{"formula": "an isolated pair of neutral Mg and Y atoms", "case": "lowest electronic state found, relative to the separate atoms", "xc": "scalar-relativistic Hartree-Fock", "remark": "not checked against measurements", "interaction energy (0.2 Å apart) [eV]": 8871.2, "interaction energy (0.25 Å apart) [eV]": 5523.7, "interaction energy (0.3 Å apart) [eV]": 3601.9, "interaction energy (0.35 Å apart) [eV]": 2463.6, "interaction energy (0.4 Å apart) [eV]": 1761.4, "interaction energy (0.45 Å apart) [eV]": 1304.3}
{"formula": "the fcc Cu(111) / FeB-type HfSi(010) junction", "case": "listed from the bottom up, matched at 12:2 surface cells, strained by up to 2.3%, each crystal's close-packed rows turned from the last one's by 1°", "xc": "PBEsol", "remark": "the same calculation in r2SCAN missed its lab check; an idealized interface", "work of adhesion (between the lower Cu and the upper HfSi) [J/m²]": 2.86}
{"formula": "adsorbed cyclo[CH₂CH₂CH₂CHCHCH] on the Si-terminated Mo₃Si(110) surface", "xc": "rev-vdW-DF2", "net Bader charge on the adsorbate [e]": -0.60, "work function change on adsorption (one adsorbate per 1.35 nm²) [eV]": -0.56, "highest harmonic wavenumber of the adsorbate [cm-1]": 3072}
{"formula": "gaseous ZrH⁺", "case": "triplet, cation of: zirconium monohydride", "xc": "ωB97X-D3(BJ)", "Zr-H distance [Å]": 1.815}